* the gas-phase dissociative electron attachment e⁻ + i-C3F7 → CF3CCF3⁻ + F, parent molecule: heptafluoroisopropyl radical: ωB97M-V//ωB97X-D3(BJ) (remark: not checked against measurements) thermochemical threshold energy at 0 K 2.07 eV
* gas-phase electron-impact dissociative ionization AgCl(PH3) + e⁻ → PH3⁺ + AgCl + 2e⁻: r2SCAN-D4//ωB97X-D3(BJ) (remark: not checked against measurements) thermochemical threshold energy at 0 K 11.17 eV
* gas-phase electron–MoSF2 collision process yielding the MoSF⁺ fragment ion, a neutral F atom and 2 free electrons: PBE0-D3(BJ)//ωB97X-D3(BJ) (remark: not checked against measurements) thermochemical threshold energy at 0 K 13.70 eV
* gas-phase dissociative ionization e⁻ + AlH(OMe) → AlH + OCH3⁺ (rearranged) + 2 e⁻: ωB97M-V//ωB97X-D3(BJ) (remark: not checked against measurements) thermochemical threshold energy at 0 K 10.41 eV
* dissociative electron ionisation of an isolated RuBr molecule (products: Ru, Br⁺, 2 e⁻): CCSD(T)//ωB97X-D3(BJ) (remark: not checked against measurements; an atom's spin-orbit lowering may be too small) thermochemical threshold energy at 0 K 14.85 eV
* electron-induced loss of a singly charged sulfur cation from gas-phase MoOS2 leaving neutral MoOS and 2 free electrons: r2SCAN-D4//ωB97X-D3(BJ) (remark: not checked against measurements) thermochemical threshold energy at 0 K 14.74 eV
* gas-phase ion-pair formation e⁻ + Mo(CO)2(CNMe) → Mo(CO)(CNMe)⁻ + CO⁺ + e⁻, CNMe: methyl isocyanide: r2SCAN-D4//ωB97X-D3(BJ) (remark: not checked against measurements) thermochemical threshold energy at 0 K 15.35 eV
* gas-phase ion-pair formation e⁻ + nPrSH → nPr⁺ (rearranged) + SH⁻ + e⁻, parent molecule: 1-propanethiol: ωB97M-V//ωB97X-D3(BJ) (remark: not checked against measurements) thermochemical threshold energy at 0 K 7.98 eV
* reaction SiH2(SH)(g) + e⁻ → SiH2⁺(g) + SH⁻(g) + e⁻: B2GP-PLYP-D3(BJ)//ωB97X-D3(BJ) (remark: not checked against measurements) thermochemical threshold energy at 0 K 9.60 eV
* production of CF3⁻ plus CF2Br by dissociative attachment of a free electron to vapor-phase C2F5Br, parent molecule: bromopentafluoroethane: ωB97M-V//ωB97X-D3(BJ) (remark: not checked against measurements) thermochemical threshold energy at 0 K 2.16 eV
* gas-phase dissociative ionization e⁻ + LiMe → Li⁺ + CH3 + 2 e⁻: B2GP-PLYP-D3(BJ)//ωB97X-D3(BJ) (remark: not checked against measurements) thermochemical threshold energy at 0 K 7.38 eV
* the gas-phase dissociative ionization e⁻ + In(C5Me5)Me2 → In(C5Me5)Me + CH3⁺ + 2 e⁻: PBE0-D3(BJ)//ωB97X-D3(BJ) (remark: not checked against measurements) thermochemical threshold energy at 0 K 12.34 eV
* the gas-phase dissociative electron attachment e⁻ + GaCl3(NH3) → GaCl2(NH3)⁻ (as loosely held pieces) + Cl: r2SCAN-D4//ωB97X-D3(BJ) (remark: not checked against measurements) thermochemical threshold energy at 0 K 2.17 eV
* the gas-phase ion-pair formation e⁻ + AlH2Ph → AlH2⁺ + Ph⁻ + e⁻: r2SCAN-D4//ωB97X-D3(BJ) (remark: not checked against measurements) thermochemical threshold energy at 0 K 10.09 eV
* gas-phase DI process e⁻ + RuCl2(OH) → 2e⁻ + RuCl2⁺ + OH: PBE0-D3(BJ)//ωB97X-D3(BJ) (remark: not checked against measurements; a ground state's spin is unsure) thermochemical threshold energy at 0 K 12.09 eV
* gas-phase dissociative electron attachment e⁻ + Hmmp → CH3OCH2C(CH3)2⁻ (as loosely held pieces) + OH, parent molecule: 1-methoxy-2-methyl-2-propanol: ωB97M-V//ωB97X-D3(BJ) (remark: not checked against measurements) thermochemical threshold energy at 0 K 3.03 eV